Within r²SCAN+D3(BJ), SrZrSi2O7 (C2) is found to have a calculated band gap of 5.3 eV.

Within r2SCAN meta-GGA, Sc5SbP4 (Immm, No. 71) (lattice fixed to that of Y5SbP4) is found to have a calculated band gap of 0.0 eV.

Within DD-RSH-CAM, barium monotelluride (BaTe) (P63/mmc, No. 194) is found to have a calculated band gap of 2.4 eV.

Sr4BiMoH4 (Cmmm, No. 65) was studied in HSE06 hybrid DFT, where its calculated band gap equals 0.0 eV.

Mo6RhCu (Pm-3) was studied in HSE06 hybrid DFT, where its calculated band gap equals 0.0 eV.

HgZn3Te4 (Amm2, No. 38) was studied in r2SCAN meta-GGA, where its calculated band gap equals 0.9 eV.

Zr3PdZn2 (P4/mmm) was studied in LDA (VWN), where its calculated band gap equals 0.0 eV.

SiGe5P8 (Cc, No. 9) was studied in HSE06 hybrid DFT, where its calculated band gap equals 0.9 eV.

Within DD-RSH-CAM, BaMgPH (P63mc, No. 186) ((0001) plane strained biaxially by -1%) is found to have a calculated band gap of 2.2 eV.

NbW2VC4 (Cmm2, No. 35) was studied in HSE12s+SOC, where its calculated band gap equals 0.0 eV.

Within TASK, RbPbTlBr6 (P312, No. 149) ((11-20) plane strained biaxially by -0.75%) is found to have a calculated band gap of 2.0 eV.

Within DD-PBE0, Al2B3N5 (I-4m2, No. 119) (under 4 GPa pressure) is found to have a calculated band gap of 4.3 eV.

A15 Ta3Au (Pm-3n, No. 223) was studied in HSE12, where its calculated band gap equals 0.0 eV. Experimentally, it has a band gap of 0 eV (A15, a metal, no gap).

Sr2CaSe3 (P-3m1, No. 164) was studied in OFR2, where its calculated band gap equals 2.3 eV.

Within DD-RSH-CAM, BeZnS2 (R3m, No. 160) (+1.6% biaxial strain in (0001), no Poisson relaxation) is found to have a calculated band gap of 4.6 eV.

Within r2SCAN meta-GGA, BAl2PAs2 (Immm, No. 71) is found to have a calculated band gap of 0.0 eV.